Simulation summary

Sb adsorbed on free-standing monolayer 1T-HfS2 by r2SCAN+rVV10 + SOC (remark: such values missed their lab check) → double donor level (+2/+1) above Ev 0.43 eV, double donor level (+2/+1) below Ec 1.13 eV, position of the +2/+1 defect transition level relative to E_vac -6.21 eV, donor level (+1/0) above Ev 1.12 eV, donor level (+1/0) below Ec 0.44 eV, position of the +1/0 defect transition level relative to E_vac -5.52 eV
Ti_W in free-standing monolayer 2H-WSe2 by r2SCAN+rVV10 + SOC (remark: such values missed their lab check) → acceptor level (0/-1) above Ev 0.46 eV, acceptor level (0/-1) below Ec 0.95 eV, position of the 0/-1 defect transition level relative to E_vac -4.62 eV, double acceptor level (-1/-2) above Ev 1.28 eV, double acceptor level (-1/-2) below Ec 0.13 eV, position of the -1/-2 defect transition level relative to E_vac -3.81 eV
4H-silicon carbide, substitutional Re impurity at the C site, on the 2a site with 4 Si neighbours at a mean 1.89 Å by r2SCAN with HSE06 band edges (remark: spin-orbit coupling matters here, and is left out; less sure for a partly filled d or f shell; the host's gap may be too narrow) → donor level (+1/0) above Ev 1.93 eV, donor level (+1/0) below Ec 1.21 eV, acceptor level (0/-1) above Ev 2.54 eV, acceptor level (0/-1) below Ec 0.60 eV
zinc-blende SiGe, substitutional S impurity at the Si site, an ordered alloy, net spin 0 μB at charge +2 and 1 μB at charge +1 by HSE06 → double donor level (+2/+1) above Ev 0.42 eV, double donor level (+2/+1) below Ec 0.68 eV
Si2N2O in Cmc21, vacancy of Si, net spin 1 μB at charge -1 and 0 μB at charge -2, in a metastable form at charge -1 by DD-r2SCAN (remark: one charge is never the lowest (negative U)) → double acceptor level (-1/-2) above Ev 3.18 eV, double acceptor level (-1/-2) below Ec 4.87 eV
aluminum nitride (AlN), interstitial P atom by r2SCAN with HSE06 band edges (remark: a lower state may be missing; an unsure finite-size correction; the host's gap may be too narrow) → transition level (+5/+3) above Ev 1.23 eV, transition level (+5/+3) below Ec 4.37 eV, transition level (+3/+1) above Ev 2.09 eV, transition level (+3/+1) below Ec 3.51 eV
adatom of H on free-standing monolayer WS2 (2H) under 2% biaxial tension by HSE06 (remark: the same atoms are lower as another defect; such values missed their lab check) → donor level (+1/0) above Ev 1.17 eV, donor level (+1/0) below Ec 0.71 eV, position of the +1/0 defect transition level relative to E_vac -4.86 eV
a-In-Ga-Zn-O (In:Ga:Zn = 2:3:1) containing an O_i defect, at a site where it rests at charge 0 as a peroxide ion, with O bonded to Ga at 2.11 Å, In at 2.20 Å, In at 2.54 Å, and O bonded to Ga at 2.16 Å, In at 2.17 Å, In at 2.48 Å by HSE06 (remark: a learned potential made the glass; not checked against measurements, and a related check on crystals missed; one site in one model; includes a lasting rearrangement of the glass) → transition level (0/-2) above Ev 1.60 eV